Simulation summary

When Ni₂ZnAl (P4/mmm) is calculated with r²SCAN, the resistivity temperature coefficient α at 300 K is 0.36 % per K, the electrical resistivity at 77 K is 1.3 micro-ohm cm, the 8 nm wire resistivity at 300 K along the best of three axes is 18 micro-ohm cm, the current-weighted carrier mean free path ℓ (300 K) is 12 nm, the Drude scattering time τ at 300 K is 15 fs and the electronic thermal conductivity κe at 300 K estimated using the Wiedemann-Franz law is 93 W m-1 K-1.
When hole carriers in Zr₃Sn₂S₈ (C2/m) is calculated with HSE06 with spin–orbit coupling, the Seebeck coefficient α for a doping density of 1e+18/cm³ at 300 K is 494 uV/K, the Seebeck coefficient α for a doping density of 1e+19/cm³ at 300 K is 299 uV/K, the Seebeck coefficient α for a doping density of 1e+20/cm³ at 300 K is 125 uV/K and the Seebeck coefficient α for a doping density of 1e+21/cm³ at 300 K is 46 uV/K.